Computed values

r²SCAN+rVV10//rev-vdW-DF2 predicts that an adlayer of acac on Si-terminated PtSi(011) (axes b < a < c) (1.58 nm² cell, acac: acetylacetonate) (remark: not checked against measurements; may be too high, as it was run without spin) has a Ē_f per adsorbate (θ = 0.6 nm⁻², zero of energy: CH$_4$(g), H$_2$O(g), H$_2$(g)) of 3.68 eV, a Ē_f per adsorbate (θ = 3.8 nm⁻², zero of energy: CH$_4$(g), H$_2$O(g), H$_2$(g)) of 4.31 eV and a Ē_f per adsorbate (θ = 4.4 nm⁻², zero of energy: CH$_4$(g), H$_2$O(g), H$_2$(g)) of 4.56 eV.